Computed values

r2SCAN+SOC gives LuBaP2O8 [P-3m1, #164] (at 2 GPa) a volume of 15 Å³/atom.

PBEsol predicts that Ag2SnGeSi2P6 [P1] (P1 order with 43% unlike pairs) has a volume of 21 Å³/atom.

PBEsol+DMFT predicts that MnIr3Al2 [P-3m1] (at 20 GPa) has a largest lasting moment of a d shell in the paramagnet of 3.534 μB and a largest instantaneous moment of a d shell of 3.699 μB.

Measurements on BeSe (adamantine, F-43m) find a band gap of 4.3 eV (300 K). M06-SX gives BeSe [P-3m1, #164] a calculated band gap of 4.0 eV.

SCAN+rVV10 gives CuPdPtRu [F-43m, #216] a density of states within about 0.2 eV of the Fermi level of 0.742 states/eV per atom, a mean Fermi velocity of 2.623 10⁵ m/s, a spin polarisation near the Fermi level of -20.76 % and a largest spin moment on one atom of 2.102 μB.

PBEsol predicts that Al4As3N [Pm-3m, #221] (on the lattice of Ga4As3N) (remark: doubtful) has a density of states within about 0.2 eV of the Fermi level of 0.461 states/eV per atom.

PBEsol predicts that Ru2La3Ge3 [C2/m, #12] (-1% biaxial strain in the (010) plane) has a calculated band gap of 0.0 eV.

PET-MAD-S 1.6 (machine-learned potential) gives SnHg2STe2 [Imm2] an energy of formation of -0.2 eV/atom.

PBEsol gives Al2GaP3 [P3m1, #156] a mean electron mass of 0.33 m_e.

PBEsol gives ordered Cd0.2Hg0.6Mg0.2Se [Imm2, #44] a volume of 28 Å³/atom.

PBEsol predicts that GaAl6NSb6 [Cm] has a volume of 25 Å³/atom.

r2SCAN+rVV10 gives MoOBr2 [C2/m, #12] (at 2 GPa) a density of states within about 0.2 eV of the Fermi level of 0.372 states/eV per atom.

BEEF-vdW predicts that M'-YTaO4 [P2/c] (+2.4% shear strain between [100] and [010]) has an energy relative to the unstrained cell of 1.418 meV/atom and a shear stress of 1.483 GPa.

rigid-ion Morse (force field) gives ZnSiO3 [R-3c] an elastic constant C44 of 96.07 GPa, a Poisson's ratio (Hill average) of 0.321, a longitudinal speed of sound in a polycrystal of 8.502 km/s, a transverse speed of sound in a polycrystal of 4.365 km/s and an elastic Debye temperature of 706.2 K.

SevenNet-l3i5 (machine-learned potential) predicts that CuSrF4 [I4_1/a, #88] has an elastic constant C44 of 19.67 GPa, a Poisson's ratio (Hill average) of 0.342, a longitudinal speed of sound in a polycrystal of 4.543 km/s, a transverse speed of sound in a polycrystal of 2.224 km/s and an elastic Debye temperature of 301.5 K.

HSE06 gives RhScSi [Pnma, #62] a volume of 16 Å³/atom.

BEEF-vdW gives In6AgBa [P4/mmm, #123] a volume of 30 Å³/atom.

MACE-MPA-0 (machine-learned potential) predicts that IrSbTe [Pmn2_1, #31] (on the lattice of IrAsTe) has a bulk modulus of 211 GPa.

HSE06 gives TaPt2Se3Te3 [Cm] (at 4 GPa) (remark: doubtful: the average over energy may be far from the value at the Fermi level itself, and can even change the other way) a density of states within about 0.2 eV of the Fermi level of 0.400 states/eV per atom.

MACE-MPA-0+D3(BJ) (machine-learned potential) gives ordered In0.75Ga0.25Se0.75S0.25 [Cm, #8] a lowest optical phonon at the zone centre (negative if imaginary) of 45.78 cm⁻¹.

When In (I4/mmm) is measured, the density is 7.31 g/cm³ (distorted ccp) and a = 3.25, c = 4.95 Å (tetragonal). PBEsol gives In [I4/mmm, #139] a density of 7.457 g/cm³, a mean distance to the nearest neighbour of 3.190 Å, a lattice constant a of 3.190 Å, a lattice constant c of 5.026 Å and a mean distance from the In site to its 6 nearest neighbours of 3.252 Å.

r²SCAN predicts that Ca2GeTe4 [P21/m] has an energy of formation of -1.0 eV/atom.

PET-OMat-S (machine-learned potential) predicts that Ti2Ir2Co2MgGa [P-4m2] has a lowest optical phonon at the zone centre (negative if imaginary) of 103.9 cm⁻¹.

HSE06 predicts that InSbP2O8 [C2/m, #12] has a mean distance from the Sb site to its 6 nearest neighbours of 1.956 Å.